With PBEsol ΔSCF on r2SCAN+rVV10 geometries, we obtain for a C atom (in a molecule with no bond to the surface; bonded to 3 H and Si; one of 3 alike) of intact adsorbed SiMe3(NMe2) on hydroxylated α-Al2O3(0001), with 15.3 bridging OH per nm² (coverage 0.73 per nm²) (remark: its lab check passed, but had no case like this) a C 1s binding energy (referenced to the vacuum level of the adsorbate-free surface, calibrated to one measured line) of 288.89 eV.
Calculations on a C atom (bonded to 2 H, N and C; one of 4 alike) of intact adsorbed SiH2(NEt2)2 on adsorbate-free Si(100) with buckled Si-Si dimers in a p(2×2) arrangement (coverage 0.42 per nm²) with HSE06 ΔSCF on r2SCAN+rVV10 geometries (remark: its lab check passed, but had no case like this; partly dissociated, with a bond stretched by over 18%; at best metastable, as a reacted form is lower) yield a C 1s binding energy (referenced to the vacuum level of the adsorbate-free surface, calibrated to one measured line) of 290.60 eV.
Calculations on a C atom (in C12H10Co2O6; bonded to 3 C and Co) of reacted dicobalt hexacarbonyl tert-butylacetylene (rearranged) on bare monoclinic ZrO2(-111) (coverage 0.75 per nm²) with PBEsol ΔSCF on r2SCAN+rVV10 geometries (remark: its lab check passed, but had no case like this; other products may be lower) yield a C 1s binding energy (referenced to the vacuum level of the adsorbate-free surface, calibrated to one measured line) of 290.39 eV.
With PBEsol ΔSCF on r2SCAN+rVV10 geometries, we obtain for a C atom (bonded to 3 H and Si) of intact adsorbed SiMe3Cl on AlN(0001), with three F for every four top Al atoms (coverage 1.00 per nm²) (remark: its lab check passed, but had no case like this; the slab has an unscreened polarization field; the slab's own field lowers the top's lines by roughly 0.55 eV against the substrate's; at best metastable, as a reacted form is lower; a bond of the surface opens) a C 1s binding energy (referenced to the vacuum level of the adsorbate-free surface, calibrated to one measured line) of 290.79 eV.
With PBEsol ΔSCF on r2SCAN+rVV10 geometries, we obtain for a C atom (in a molecule with no bond to the surface; bonded to 3 H and N; one of 4 alike) of intact adsorbed W(NtBu)2(NMe2)2 on (101)-oriented α-cristobalite SiO2 with a single-silanol surface concentration of 4.9 × 10¹⁴ cm⁻² (coverage 0.61 per nm²) (remark: its lab check passed, but had no case like this) a C 1s binding energy (referenced to the vacuum level of the adsorbate-free surface, calibrated to one measured line) of 290.77 eV.
With r2SCAN ΔSCF on r2SCAN+rVV10 geometries, we obtain for a C atom (in C5H7O2, which has no bond to the surface; bonded to O and 2 C; one of 2 alike) of reacted acetylacetone (enol) (split into C5H7O2 (with no bond to the surface) and H (on N)) on β-Si3N4(10-10) termination carrying 4.5 NH2 + 4.5 NH per nm² (coverage 0.76 per nm²) (remark: its lab check passed, but had no case like this; other products may be lower) a C 1s binding energy (referenced to the vacuum level of the adsorbate-free surface, calibrated to one measured line) of 290.79 eV.
Calculations on a C atom (bonded to H and 2 C, and to W of the surface; C-C 1.49 to 1.50 Å, C-surface W 2.36 Å) of intact adsorbed RuCp2 on clean (110) surface of tungsten (coverage 0.88 per nm²) with RPBE ΔSCF on r2SCAN+rVV10 geometries (remark: its lab check passed, but had no case like this; partly dissociated, with a bond stretched by over 18%) yield a C 1s BE (vs. EF, one-point calibration to experiment) of 284.32 eV.
Calculations on a C atom (in CH3; bonded to 3 H, and to Pd of the surface; one of 2 alike) of reacted InMe3 (split into CH3In (on Pd) and 2 × CH3 (on Pd)) on bare Pd(111) (coverage 0.95 per nm²) with RPBE ΔSCF on r2SCAN+rVV10 geometries (remark: its lab check passed, but had no case like this; other products may be lower) yield a C 1s BE (vs. EF, one-point calibration to experiment) of 282.96 eV.
With PBEsol ΔSCF on r2SCAN+rVV10 geometries, we obtain for a C atom (bonded to 3 H and N; one of 8 alike) of intact adsorbed Zr(NMe2)4 on bare, unpassivated (001) surface of the C54 polymorph of TiSi2 (coverage 0.64 per nm²) (remark: its lab check passed, but had no case like this; the thin slab distorts; the surface is metastable, as it has a lower form; a bond of the surface opens) a C 1s BE (vs. EF, one-point calibration to experiment) of 285.81 eV.
With HSE06 ΔSCF on r2SCAN+rVV10 geometries, we obtain for a C atom (in CH3O3S; bonded to 3 H and S) of the adsorbed product of the step OH* + MeSO3H → O3SMe* + H2O on hydroxylated rutile SnO2(110), with 4.7 terminal OH and 4.7 bridging OH per nm² (coverage 0.78 per nm²) (remark: its lab check passed, but had no case like this; the product may have lower forms) a C 1s binding energy (referenced to the vacuum level of the adsorbate-free surface, calibrated to one measured line) of 290.77 eV.
Calculations on a C atom (bonded to 3 H and C; one of 6 alike) of intact adsorbed W(NtBu)2(NMe2)2 on clean (110) surface of molybdenum (coverage 0.65 per nm²) with PBEsol ΔSCF on r2SCAN+rVV10 geometries (remark: its lab check passed, but had no case like this; partly dissociated, with a bond stretched by over 18%; at best metastable, as a reacted form is lower) yield a C 1s BE (vs. EF, one-point calibration to experiment) of 284.42 eV.
Calculations on a C atom (in C4H10Ga; bonded to 2 H, C and Ga; one of 2 alike) of reacted GaEt3 (split into C4H10ClGa (with Cl from the slab, on Cl) and C2H5 (on Ge)) on Si0.5Ge0.5(100)-(2×1) with the dangling bond of every dimer atom saturated by one Cl (coverage 0.82 per nm²) with PBEsol ΔSCF on r2SCAN+rVV10 geometries (remark: its lab check passed, but had no case like this; one random arrangement of the alloy; other products may be lower) yield a C 1s binding energy (referenced to the vacuum level of the adsorbate-free surface, calibrated to one measured line) of 289.20 eV.